Calculated properties

DFT-r2SCAN gives intermetallic HfPd₂Zn₂ in C2/c, No. 15 a principal EFG component Vzz at the Hf site of 15.9 ×10²¹ V/m², a (Vxx − Vyy)/Vzz at the Hf site of 0.29, a magnitude of e²qQ/h at the Hf site of 1299 MHz, a highest Hf NQR frequency of 276 MHz, a principal EFG component Vzz at the Pd site of -3.66 ×10²¹ V/m² and a (Vxx − Vyy)/Vzz at the Pd site of 0.69.
DFT-r2SCAN gives Hf2Ta4C3As3 in C2/c a plasma energy ħω_p of 3.26 eV, an rms Fermi velocity ⟨v_F²⟩^(1/2) of 5.26 ×10⁵ m/s, a product of electrical resistivity ρ and carrier mean free path λ of 25.7 ×10⁻¹⁶ Ω m², a lowest free-carrier plasma energy of 2.82 eV, a highest plasma frequency ωp in any direction of 3.46 eV and a resistivity × MFP along the best axis of 22.8 ×10⁻¹⁶ Ω m².
DFT-r2SCAN predicts that intermetallic ScTa₂Ru₂ in Cmcm, No. 63 has an ε1 at 633 nm of 12 and an optical dielectric constant (imaginary part, 633 nm) of 28.
DFT-r2SCAN gives La₂PdPt₂Sn₃Y in Amm2, No. 38 a principal EFG component Vzz at the Pd site of 1.18 ×10²¹ V/m², a (Vxx − Vyy)/Vzz at the Pd site of 0.13, a magnitude of e²qQ/h at the Pd site of 18.9 MHz and a highest Pd NQR frequency of 5.64 MHz.